When Au5Sb (space group Cmmm) is calculated with r²SCAN, the 5d-projected electron count per Au site in the occupied bands is 9.7, the barycentre of the filled part of the Au 5d band referenced to the Fermi energy is -4.40 eV, the 5s-projected electron count per Sb site in the occupied bands is 1.9, the barycentre of the filled part of the Sb 5s band referenced to the Fermi energy is -9.33 eV, the 5p-projected electron count per Sb site in the occupied bands is 3.4 and the barycentre of the filled part of the Sb 5p band referenced to the Fermi energy is -4.28 eV.

We ran r²SCAN on Tm6Cu16Al7 (space group Fm-3m) and found that its 5d-projected electron count per Tm site in the occupied bands is 2.3, its barycentre of the filled part of the Tm 5d band referenced to the Fermi energy is -2.22 eV, its 3d-projected electron count per Cu site in the occupied bands is 9.7, its barycentre of the filled part of the Cu 3d band referenced to the Fermi energy is -3.40 eV, its 3p-projected electron count per Al site in the occupied bands is 2.8 and its barycentre of the filled part of the Al 3p band referenced to the Fermi energy is -3.05 eV.

We ran r²SCAN on Y2MgCu9 (space group R-3m) and found that its 4d-projected electron count per Y site in the occupied bands is 2.5, its barycentre of the filled part of the Y 4d band referenced to the Fermi energy is -2.51 eV, its 3d-projected electron count per Cu site in the occupied bands is 9.8 and its barycentre of the filled part of the Cu 3d band referenced to the Fermi energy is -3.22 eV.

We ran r²SCAN on CaTi2Rh3 (space group P4/mmm) and found that its 3d-projected electron count per Ti site in the occupied bands is 2.7, its barycentre of the filled part of the Ti 3d band referenced to the Fermi energy is -2.92 eV, its 4d-projected electron count per Rh site in the occupied bands is 8.4 and its barycentre of the filled part of the Rh 4d band referenced to the Fermi energy is -3.05 eV.

We ran r²SCAN on Sc2CuAuSn2 (space group Pm) and found that its 5s-projected electron count per Sn site in the occupied bands is 1.5, its barycentre of the filled part of the Sn 5s band referenced to the Fermi energy is -7.85 eV, its 5p-projected electron count per Sn site in the occupied bands is 3.4 and its barycentre of the filled part of the Sn 5p band referenced to the Fermi energy is -2.75 eV.

When β-V2N (space group P-31m) is calculated with r²SCAN, the 3d-projected electron count per V site in the occupied bands is 3.8, the barycentre of the filled part of the V 3d band referenced to the Fermi energy is -2.50 eV, the 2p-projected electron count per N site in the occupied bands is 4.1 and the barycentre of the filled part of the N 2p band referenced to the Fermi energy is -6.44 eV.

When K3Cr2Br9 (space group P6_3/m) is calculated with r²SCAN+U+rVV10, the 3p-projected electron count per K site in the occupied bands is 6.0, the centroid of the occupied K 3p PDOS (E_VBM = 0) is -12.24 eV, the 3d-projected electron count per Cr site in the occupied bands is 4.6, the centroid of the occupied Cr 3d PDOS (E_VBM = 0) is -2.09 eV, the 4p-projected electron count per Br site in the occupied bands is 5.5 and the centroid of the occupied Br 4p PDOS (E_VBM = 0) is -1.61 eV.

We ran r²SCAN+rVV10 on TlTe (space group I4/mcm) and found that its 6s-projected electron count per Tl site in the occupied bands is 1.8, its barycentre of the filled part of the Tl 6s band referenced to the Fermi energy is -4.98 eV, its 6p-projected electron count per Tl site in the occupied bands is 1.2, its 5s-projected electron count per Te site in the occupied bands is 1.8, its barycentre of the filled part of the Te 5s band referenced to the Fermi energy is -10.69 eV and its 5p-projected electron count per Te site in the occupied bands is 4.1.

We ran r²SCAN on LaFeIn2 (space group Cmcm) and found that its 5d-projected electron count per La site in the occupied bands is 2.2, its barycentre of the filled part of the La 5d band referenced to the Fermi energy is -1.94 eV, its 4f-projected electron count per La site in the occupied bands is 0.1, its barycentre of the filled part of the La 4f band referenced to the Fermi energy is -1.31 eV, its 3d-projected electron count per Fe site in the occupied bands is 6.6 and its barycentre of the filled part of the Fe 3d band referenced to the Fermi energy is -2.64 eV.

When Ta2NbFe9 (space group R-3m) is calculated with r²SCAN, the 5d-projected electron count per Ta site in the occupied bands is 4.1, the barycentre of the filled part of the Ta 5d band referenced to the Fermi energy is -2.88 eV, the 4d-projected electron count per Nb site in the occupied bands is 4.3, the barycentre of the filled part of the Nb 4d band referenced to the Fermi energy is -2.60 eV, the 3d-projected electron count per Fe site in the occupied bands is 6.8 and the barycentre of the filled part of the Fe 3d band referenced to the Fermi energy is -2.68 eV.

When Y2NiSb (space group Amm2) is calculated with r²SCAN, the 5p-projected electron count per Sb site in the occupied bands is 3.9 and the barycentre of the filled part of the Sb 5p band referenced to the Fermi energy is -3.36 eV.

We ran r²SCAN+rVV10 on FrGdCdTe3 (space group Cmcm) and found that its 5d-projected electron count per Gd site in the occupied bands is 1.9, its 4f-projected electron count per Gd site in the occupied bands is 7.1, its centroid of the occupied Gd 4f PDOS (E_VBM = 0) is -5.18 eV, its 4d-projected electron count per Cd site in the occupied bands is 10, its centroid of the occupied Cd 4d PDOS (E_VBM = 0) is -8.46 eV and its 5s-projected electron count per Te site in the occupied bands is 1.8.

When K2Sr2TeO6 (space group C2/m) is calculated with r²SCAN, the 2p-projected electron count per O site in the occupied bands is 5.2 and the centroid of the occupied O 2p PDOS (E_VBM = 0) is -1.50 eV.

We ran r²SCAN on Ca2Cu4GaGe3 (space group P-4m2) and found that its 3d-projected electron count per Cu site in the occupied bands is 9.7, its barycentre of the filled part of the Cu 3d band referenced to the Fermi energy is -3.44 eV, its 4s-projected electron count per Ga site in the occupied bands is 1.4, its barycentre of the filled part of the Ga 4s band referenced to the Fermi energy is -6.35 eV, its 4p-projected electron count per Ga site in the occupied bands is 2.5 and its barycentre of the filled part of the Ga 4p band referenced to the Fermi energy is -3.28 eV.

We ran r²SCAN on Y2ScGa6 (space group P6/mmm) and found that its 4p-projected electron count per Ga site in the occupied bands is 2.4 and its barycentre of the filled part of the Ga 4p band referenced to the Fermi energy is -2.98 eV.

We ran r²SCAN+rVV10 on C15H12N2O2 (space group P-1) and found that its 2p-projected electron count per N site in the occupied bands is 3.6 and its centroid of the occupied N 2p PDOS (E_VBM = 0) is -4.01 eV.